As2Te2Se (space group Immm) by r²SCAN+SOC -> heat of formation 0.1 eV atom⁻¹
Hf2Ti2CN3 (space group Pmmm) by LAK (remark: doubtful: it includes the strain energy of another functional's geometry) -> heat of formation -1.6 eV atom⁻¹
Mo4Ru (space group I4/m) by rev-vdW-DF2 (remark: doubtful: it includes the strain energy of another functional's geometry) -> heat of formation 0.1 eV atom⁻¹
Ag$_4$Cu (space group Immm, orthorhombic) by LDA (remark: doubtful: it includes the strain energy of another functional's geometry) -> heat of formation 0.1 eV atom⁻¹
Zr$_2$N$_2$S (space group I4/mmm, tetragonal) by HSE06 -> heat of formation -1.7 eV atom⁻¹
AgNaCu$_2$Se$_2$ (space group P$\bar{3}$m1, trigonal) by PET-OMat-S (machine-learned potential) -> heat of formation -0.3 eV atom⁻¹
RbKNaP (space group F-43m) by MACE-MPA-0 (machine-learned potential) -> heat of formation -0.2 eV atom⁻¹
SnHg$_3$ZnTe$_5$ (space group R3m, rhombohedral) by LDA -> heat of formation -0.1 eV atom⁻¹